Simulation summary

## alpha-quartz SiO<sub>2</sub> in P3<sub>2</sub>21, Cu<sub>i</sub>-C<sub>O</sub> complex, q = -1
r²SCAN results
net Bader charge of one oxygen atom located 4.8 Å from the centre of the defect: -1.64 e
net Bader charge of one oxygen atom located 5.5 Å from the centre of the defect: -1.64 e